DFT results

Crystal; System; Functional; Remark; Result
S substituting for Al at the Σ11 (113)[1-10] symmetric tilt grain boundary in L12 Al3Sc; one solute atom per 1.11 nm²; RPBE; not checked against measurements; change in Griffith work of interfacial separation per solute atom (Rice-Wang, negative if embrittling), solute at the energetically preferred site on either fracture surface -1.35 eV
Be substituting for Al at the 180° domain wall on (10-10) in wurtzite AlN; the zigzag inversion boundary IDB*, charge -1, one defect per 93 Å² of wall; r2SCAN+rVV10; -; "minimum bond length at Be in the minimum-energy configuration at the domain wall 1.81 Å; Bader atomic charge of Be in the minimum-energy configuration at the domain wall 1.73 e; min. Be bond length (preferred domain) 1.82 Å; net Bader charge of Be in the lower-energy domain 1.73 e"
single Bi atom on Se-deficient freestanding monolayer 1H-WSe2, one Se atom removed from the top surface; where it lands from above; r2SCAN+rVV10; this method missed its lab check; out-of-plane position relative to the sheet centre plane 2.14 Å
the gas-phase dissociative electron attachment e⁻ + SiMe2(SH) → SiMe2⁻ + SH; -; CCSD(T)//ωB97X-D3(BJ); not checked against measurements; thermodynamic threshold (T = 0 K) 2.36 eV
surface reaction Al(CH3)3(ads) + RuCl4(ads) → Al(CH3)3Cl(ads) + RuCl3(ads) on Ru(0001); -; harmonic transition-state theory on r2SCAN+rVV10//rev-vdW-DF2; "the same calculation in rev-vdW-DF2 missed its lab check on barriers; a bond is so stretched that an adsorbate may be little more than its pieces; only an estimate, as no saddle converged"; lg(k_rev/s⁻¹) at 300 °C, site-normalised, unit coverages 9.1
the aqueous cleavage of the Si-O bond of SiF3-OAs(OH)2 (a cluster model of arsenic-doped oxide) by OH⁻; 3 further explicit waters, etchant at 1 mol/L, associative path; LC-ωPBE-D3(BJ)/SMD//B3LYP-D4; "this method missed its lab check; the change with temperature is unreliable"; base-10 logarithm of the per-bond Eyring rate in s⁻¹ at 80 °C and an etchant concentration of 1 mol L⁻¹ 3.7
bare InP(001)(2×4) mixed-dimer surface; "reaction SiH4(g) → SiH3* + H* (dissociative adsorption; SiH3 goes to the P atom and H to the In atom) at the two atoms of one dimer (bare In and bare P), 2.77 nm² cell"; RPBE//r2SCAN+rVV10; not checked against measurements; "adsorption energy prior to reaction, negative for binding 0.06 eV; reaction energy relative to the separated reactants -0.26 eV"
aluminum nitride; Ni(i) center, neutral, 1e20 defects/cm³, averaged over directions; r2SCAN + T-matrix and Boltzmann transport; this method missed its lab check; "loss of lattice thermal conductivity (LTC) at room temperature 56 %; increase in thermal resistivity at room temperature 3.7 m K/kW"
the gas-phase dissociative ionization e⁻ + Ir(OMe) → Ir + OCH3⁺ (rearranged) + 2 e⁻; -; r2SCAN-D4//ωB97X-D3(BJ); not checked against measurements; thermodynamic threshold (T = 0 K) 10.41 eV
bare, unpassivated (-111) surface of the monoclinic polymorph of HfO2; "C atom (bonded to 3 H and C; one of 4 alike) of intact adsorbed Hf(NEtMe)4, coverage 0.76 per nm²"; r2SCAN ΔSCF on r2SCAN+rVV10 geometries; its lab check passed, but had no case like this; C 1s core-level binding energy (CLBE, from the surface's pre-adsorption vacuum level, aligned to one measured peak) 289.90 eV
bare (100) face of TiN; dicarbonyl(cyclopentadienyl)cobalt adsorbed, 1.16 nm² cell, gas at 10 Pa; transition-state theory on r2SCAN+rVV10; "not checked against measurements; the adsorbed molecule has a nearly broken bond"; log10 θ_mol,eq (fractional, non-reactive) at 250 °C 0.0
In2O3 with an amorphous structure; In atom (bonded to 5 O at 2.05 to 2.27 Å), defect-free, quenched sample 3; r²SCAN; "such values missed their lab check, which had only other elements; a learned potential made the glass"; "¹¹⁵In NQCC (C_Q) -236 MHz; asymmetry parameter η of the electric field gradient tensor 0.81"
gallium zinc oxide (amorphous, 1 Ga per 5 Zn); "Zn atom (neighbours O at 1.92, 1.95 and 1.96 Å; nearest metal Zn at 2.53 Å; 2.18 Å from the defect) with the most spin in its sphere at an O vacancy (charge +1; the missing O was bonded to 5 Zn; nearest metals Zn at 2.2 Å, Zn at 2.2 Å, Zn at 2.3 Å, Zn at 2.4 Å and Zn at 2.7 Å)"; LAK on r2SCAN geometries; "not checked against measurements; a learned potential made the glass; it may ionize in a larger cell; the isotropic part lacks core polarization; this form is never the stable one in HSE06"; "isotropic ⁶⁷Zn hyperfine coupling constant 241 MHz; ⁶⁷Zn hyperfine coupling Axx (smallest-magnitude principal value) 229 MHz; ⁶⁷Zn hyperfine tensor eigenvalue of second-largest magnitude 233 MHz; principal ⁶⁷Zn hyperfine coupling constant of largest magnitude 261 MHz"
interstitial H near the a-HfO2/a-SiO2 interface; 5.5 Å into the amorphous HfO2 from interface 2, bonded to 1 O at charge +2, bonded to 3 Hf at charge -1; TASK; "one site in one model; the H stays a proton, with its electrons on the stack's own atoms; the same calculation in HSE06 missed its lab check"; effective correlation energy U (negative for negative-U behavior), charge state 0 -3.11 eV
Si(001)/SiO2/HfO2 stack; "O atom (bonded to 1 Si at 1.64 Å and 1 As at 1.83 Å with an angle of 147°; bonded to the added As; at the Si/SiO2 interface at the channel's upper face) at a Si dangling bond (backed by two Si and one O) with As in place of the Si (charge 0; 0.5 Å into the Si from the Si/SiO2 interface at the channel's upper face) in a stack"; HSE06 ΔSCF; "atoms' shifts narrowly missed their lab check; one small model of the interface"; O 1s binding energy shift with respect to the average peak position within the amorphous SiO2 on top of the channel without the defect -1.56 eV
substitutional Al_Ti in the a-HfO2-based stack between TiN(001) electrodes, O excess 5.2 nm⁻²; 0.9 Å from the electrode's outer plane at interface 1, at a site bonded to 5 N + 1 O, 8.6×10¹³ per cm²; LAK; "one site in one model; the defect moves or rebonds away from this site; includes another atom's leaving its site; includes a wider rearrangement of the stack; not checked against measurements"; E_f at the electrode Fermi level, relative to fcc Al and hcp Ti 0.71 eV